- zincblende SiGe [F$\bar{4}$3m]: GFN1-xTB (tight binding) Debye temperature derived from elastic moduli 383.3 K
- W$_{2}$NbC$_{3}$ [Cm]: SevenNet-l3i5 (machine-learned potential) Debye temperature derived from elastic moduli 545.6 K
- ZnCdO$_{2}$ [P$\bar{4}$m2]: SevenNet-l3i5 (machine-learned potential) Debye temperature derived from elastic moduli 287.7 K
- MoW$_{2}$O$_{9}$ [Cmmm]: r2SCAN meta-GGA Debye temperature derived from elastic moduli 616.3 K
- Ca$_{2}$ZnCdO$_{4}$ [P$\bar{4}$2m]: MACE-MPA-0 (machine-learned potential) Debye temperature derived from elastic moduli 302.9 K
- TeSe [C2]: MACE-MPA-0+D3(BJ) (machine-learned potential) (remark: doubtful: it relaxed to a cell whose proportions differ from the given one's by over 8%) Debye temperature derived from elastic moduli 139.7 K
- Sc$_{2}$TaNbO$_{8}$ [C2]: SevenNet-0 (machine-learned potential) Debye temperature derived from elastic moduli 438.6 K
- Ni$_{7}$PtGeSi$_{3}$ [Pm]: PET-OMat-S (machine-learned potential) Debye temperature derived from elastic moduli 315.0 K
- HfGeSi$_{4}$N$_{8}$ [I$\bar{4}$]: GFN1-xTB (tight binding) Debye temperature derived from elastic moduli 520.3 K
- WMoSb$_{2}$ [P$\bar{6}$m2]: DFT (PBE) Debye temperature derived from elastic moduli 316.9 K
- LaSn$_{4}$ [Cmcm]: MACE-MPA-0 (machine-learned potential) Debye temperature derived from elastic moduli 181.6 K
- HfMoN$_{2}$ [P$\bar{6}$m2]: DFT (PBEsol) Debye temperature derived from elastic moduli 612.5 K
- TiCrSb$_{2}$ [P$\bar{3}$m1]: DFT (PBEsol) Debye temperature derived from elastic moduli 330.8 K
- Cd2SO [P4/mmm]: MACE-MPA-0 (machine-learned potential) Debye temperature derived from elastic moduli 298.1 K
- Sr4ZrTi3O12 [Im-3m]: rigid-ion Morse (force field) Debye temperature derived from elastic moduli 617.3 K
- NaLiCu$_{2}$Hf$_{4}$Se$_{10}$ [Amm2]: MACE-MPA-0+D3(BJ) (machine-learned potential) Debye temperature derived from elastic moduli 203.8 K